NaLiCdTiO4 (space group I-4, #82), (001) in-plane biaxial strain of -3%; DFT (PBEsol); lowest ω_opt(Γ) (< 0 if imaginary) 128.1 1/cm; ε_∞ (isotropic average) 3.637; long-wavelength refractive index n_∞ averaged over polarisation directions 1.907; birefringence (n_e − n_o) 0.100
Bi3SbSe2Te4 (space group Pm, #6); rVV10; cell volume per atom 34 A^3/atom
Ca2AlBiO6 (space group I4/m); hybrid DFT (HSE06); calculated E_g (direct) 3.126 eV
Co2HfSi2 (space group I4/mmm, #139); BLYP; DOS within ~0.2 eV of E_F 0.579 states/eV per atom
FeGeO3 (space group Pmma, #51), at the lattice parameters of CuGeO3; PBEsol+DMFT; maximum long-time d-shell magnetic moment in the paramagnetic phase 3.842 μB; largest unscreened (instantaneous) d-shell local moment 3.863 μB
InAlBP3 (space group Cm, #8); r2SCAN0; calculated E_g (direct) 2.261 eV
Rb2Mg2PSb (space group P4mm, #99); DFT (PBEsol); cell volume per atom 30 A^3/atom
MgP3 (space group R-3m, #166); DFT (r2SCAN); DOS within ~0.2 eV of E_F 0.280 states/eV per atom
La6TeS12 (space group R-3, #148); DFT (r2SCAN); bulk modulus B_0 59 GPa
NbCo2Zn (space group Fm-3m, #225); DFT (r2SCAN); DOS within ~0.2 eV of E_F 0.473 states/eV per atom; average Fermi velocity 3.170 10⁵ m/s; degree of spin polarisation around E_F 66.14 %; largest on-site spin moment 0.794 μB
Al3GaS4F4 (space group P3m1, #156); r2SCAN+D3(BJ); calculated bandgap 4.1 eV
Lu2AsBi (space group R-3m, #166); PBEsol+D3; DOS within ~0.2 eV of E_F 0.180 states/eV per atom; average Fermi velocity 6.958 10⁵ m/s